First-principles data

Task: estimate the r2SCAN result for hexagonal Pd2Ge(10-10) (P-62m) (outermost layer Pd, subsurface Ge, Pd and Pd2Ge).
Answer: workfunction 4.63 eV

Task: estimate the r²SCAN with HSE06 band edges result for Cu_i in w-BN (P63mc).
Answer: number of unpaired spins in charge state +1 0.00, number of unpaired spins in charge state 0 1, number of unpaired spins in charge state -1 0.00, number of unpaired spins in charge state -2 1 and number of unpaired spins in charge state -3 0.00

Task: estimate the r2SCAN result for Cu2InAlSe4(101) (I-4) (outermost layer Cu, subsurface Se and Cu, from the bulk band edges).
Answer: ionization potential (IP) 5.14 eV

Q: What does r2SCAN give for Va_Cu^× in chalcopyrite CuGaS2 (Cu-rich)?
A: The formation energy is 0.60 eV.

Q: What does r²SCAN with HSE06 band edges give for Va_O in HgCd2O3 (R-3m) (site 3b at 0 0 0.5, in equilibrium with the phases into which the crystal would decompose) (remark: further charges may be stable)?
A: The ΔEf(q = +2) with the Fermi energy at the VBM is -1.02 eV, the ΔEf(q = +1) with the Fermi energy at the VBM is 0.22 eV and the ΔEf(q = 0) with the Fermi energy at the VBM is 1.51 eV.

Q: What does DD-RSH-CAM give for H_i in 1T-SnSeS (remark: further charges may be stable)?
A: The (0/+1) charge transition level above the VBM is 1.84 eV and the (0/+1) charge transition level below the CBM is 0.03 eV.

Q: What does HSE06 give for AgCuHgGeS4(103) (I-4) (outermost layer S, subsurface Ge, from the bulk band edges)?
A: The ionization potential (IP) is 5.99 eV.

Task: estimate the r2SCAN result for Pr6N3S4Br(101) (Pnma) (outermost layer Pr, subsurface Pr2NS2Br).
Answer: specific surface energy 0.97 J m-2

Task: estimate the r²SCAN+rVV10 with HSE06 band edges result for Li on Pb's site in β-PbO (Pbcm) (in the growth that favours it most) (remark: further charges may be stable).
Answer: ΔEf(q = +1) with the Fermi energy at the VBM 1.74 eV, ΔEf(q = 0) with the Fermi energy at the VBM 1.60 eV and ΔEf(q = -1) with the Fermi energy at the VBM 2.08 eV

Task: estimate the r2SCAN result for Ti3Pt5(010) (Ibam) (outermost layer a half layer of Pt, subsurface a half layer of Pt and Ti).
Answer: workfunction 4.55 eV

Task: estimate the r2SCAN result for the (0001) surface of LaYPd2As2 (P-3m1) (ending in half a plane of La over As).
Answer: isotropic part of the surface stress tensor (positive for tension) 0.4 N/m

Task: estimate the r²SCAN with HSE06 band edges result for Zr on Y's site in CaY2S4 (Pnma) (site 4c at 0.35 0.25 0.3) (remark: further charges may be stable).
Answer: 300 K emission peak width (FWHM) for capture of a VBM hole by the 0 charge state 0.36 eV

Task: estimate the HSE06 result for Sr3Ga2P4(101) (C2/c) (outermost layer Ga, subsurface P, from the bulk band edges).
Answer: electron affinity χ 2.09 eV

Q: What does r²SCAN with HSE06 band edges give for Va_As in BeGeAs2 (I-42d)?
A: The number of unpaired spins in charge state +1 is 0.00, the number of unpaired spins in charge state 0 is 1 and the number of unpaired spins in charge state -1 is 0.00.

Task: estimate the r²SCAN+rVV10 with HSE06 band edges result for F on S's site in RhSF (P3m1) (in the growth that favours it most).
Answer: ΔEf(q = +1) with the Fermi energy at the VBM 0.59 eV, ΔEf(q = 0) with the Fermi energy at the VBM 1.59 eV and ΔEf(q = -1) with the Fermi energy at the VBM 3.00 eV

Task: estimate the HSE06 result for C on Si's site next to a vacancy of O in α-quartz SiO2 (P3221) (remark: C_Si–v_O(+2) may not be converged; shallow levels aren't counted).
Answer: most positive stable charge state 2 e

Q: What does HSE06 give for InSeCl (P21/c)?
A: The calculated monolayer band gap is 3.43 eV.

Q: What does r²SCAN+rVV10 give for RbCeSe2(10-14) (R-3m) (outermost layer Se, subsurface RbCe, from the bulk band edges)?
A: The electron affinity χ is 2.38 eV.

Q: What does r²SCAN with HSE06 band edges give for Ca_W in scheelite CaWO4 (remark: further charges may be stable)?
A: The (−1/0) charge transition level above the VBM is 2.07 eV, the (−1/0) charge transition level below the CBM is 3.62 eV, the (−2/−1) charge transition level above the VBM is 2.51 eV, the (−2/−1) charge transition level below the CBM is 3.18 eV, the (−4/−2) charge transition level above the VBM is 2.74 eV and the (−4/−2) charge transition level below the CBM is 2.95 eV.

Task: estimate the r²SCAN with HSE06 band edges result for F_i in RbNa2TmF6 (R3).
Answer: zero-phonon line energy E_ZPL for capture of an electron by the defect with charge 0 6.22 eV, structural relaxation energy after a defect of charge 0 captures an electron 2.57 eV, average phonon energy for electron capture in charge state 0 49 meV, lower-bound estimate of the Huang–Rhys parameter S for electron trapping in charge state 0 52.9, classical barrier for nonradiative electron capture in the 0 charge state 1.29 eV and photoluminescence peak energy for radiative recombination of a conduction-band electron with the defect in charge state 0 3.65 eV

Task: estimate the r2SCAN result for a neutral Ti vacancy in Ti3B4 (Immm) (site 4j at 0.5 0 0.19, Ti-rich).
Answer: unrelaxed defect formation energy 5.30 eV and change in net magnetisation 0.0 Bohr magnetons

Q: What does r²SCAN+rVV10 with HSE06 band edges give for O_F in Sn(PF6)F (P1) (site 1a at 0.03 0.95 0.43)?
A: The number of unpaired spins in charge state +1 is 0.00, the number of unpaired spins in charge state 0 is 1 and the number of unpaired spins in charge state -1 is 0.00.

Task: estimate the r²SCAN+rVV10 with HSE06 band edges result for Cd_Se in ordered Mg0.5Cd0.5Se (P-4m2) (remark: further charges may be stable).
Answer: number of unpaired spins in charge state +2 0.00, number of unpaired spins in charge state +1 1 and number of unpaired spins in charge state 0 0.00

Task: estimate the HSE06 result for Ba3(CO3)Cl4(001) (Pnma) (outermost layer Cl, subsurface Ba, from the bulk band edges).
Answer: ionization potential (IP) 6.77 eV

Q: What does HSE06 give for Mg3Ta2O8(010) (C2/c) (outermost layer 2 Mg, subsurface 2 O, from the bulk band edges)?
A: The ionization potential (IP) is 7.97 eV.

Task: estimate the r2SCAN result for Cl hopping between interstitial positions in CaF2 (Fm-3m) (fluorite-type, charge state +1).
Answer: migration barrier for 3D percolation 1.01 eV

Task: estimate the r2SCAN result for a (110) slab of NaNpO2(CO3) (Pmn21) (outermost layer O, subsurface a half layer of Np2O4, C, O and O).
Answer: local magnetic moment of the topmost Np atoms 1.53 Bohr magnetons

Q: What does HSE06 give for the (H_i + Sc_Hf) complex in monoclinic HfO2?
A: The (0/+1) charge transition level above the VBM is 0.32 eV, the (0/+1) charge transition level below the CBM is 5.36 eV, the (−2/0) charge transition level above the VBM is 4.37 eV and the (−2/0) charge transition level below the CBM is 1.32 eV.

Q: What does r²SCAN+rVV10 give for Va_Bi^× in IrBi2 (P21/c) (site 4e at 0.35 0.14 0.62, Bi-rich)?
A: The unrelaxed defect formation energy is 3.62 eV and the change in net magnetisation is 0.0 Bohr magnetons.

Task: estimate the HSE06 result for Be on Si's site next to interstitial F in 4H-SiC (P63mc) (remark: Be_Si–F_i can rearrange into a lower defect).
Answer: binding energy for EF at midgap (energy released on pairing) 1.60 eV, binding energy for EF at the CBM (energy released on pairing) -0.90 eV and binding energy for neutral defects (energy released on pairing) 4.26 eV

Task: estimate the DD-RSH-CAM result for O_N in C11H10Cu2I2N2S (P-1) (site 2i at 0.13 0.42 0.38).
Answer: (0/+1) charge transition level above the VBM 1.77 eV, (0/+1) charge transition level below the CBM 2.56 eV, (−1/0) charge transition level above the VBM 4.13 eV and (−1/0) charge transition level below the CBM 0.20 eV

Q: What does r2SCAN give for CoAl6(001) (Cmcm) (outermost layer a half layer of Al, subsurface Al)?
A: The perpendicular relaxation of the outermost aluminum atoms away from the slab's central plane is -0.01 Å.